HSE06 + SOC predicts that the AlAs₁₋ₓPₓ (x = 0.375)–AlₓGa₁₋ₓAs (x = 0.25) heterointerface (substrate: GaAs(001)) has a conduction band lineup (second layer measured from the first layer) of 0.250 eV, a valence band lineup (first layer measured from the second layer) of -0.562 eV, a calculated Eg(first layer) of 1.93 eV and a calculated Eg(second layer) of 1.62 eV. r2SCAN+rVV10 gives the MnTe(10-10)/Tb₂O₂Te(101) interface a W_sep of 0.415 J/m^2, a d_min (film–substrate) of 3.34 angstrom and an interface dipole of 1.13 eV.